Simulation summary

formula  case  theory  remark  pre-recoil average Bader net charge of the silicon atoms bonded to it [e]
HBr/Si(100) at a coverage of 5.1 HBr per nm² (starting from the clean p(2×2) buckled-dimer surface)  recoil ejection of H from the surface, kick along the outward normal to the H atom, which has 1 H-Si bond to the surface and lies 1.07 Å below the highest atom, 1.18 nm² cell at 0 K  r2SCAN meta-GGA  Bader's method divides the host's own bonds unreliably  1.37